First-principles data

CaMgF4 (space group #31); DFT-PBEsol; calculated direct gap Eg,dir: 6.180 eV
HfCoNi2Si4 (space group #6); DFT-PBEsol; density of electronic states g(E) within roughly 0.2 eV on either side of the Fermi level: 0.457 states/eV per atom
ordered GaP0.5As0.5 (space group #156); CHGNet 0.3.0 (machine-learned potential); mean atomic volume: 22.1 Å^3/atom
Ti3Ni4 (space group R-3), +2.25% shear strain between [11-20] and [1-100]; PET-OMAD-S (machine-learned potential); elastic strain energy: 0.786 meV/atom; τ_shear: 0.888 GPa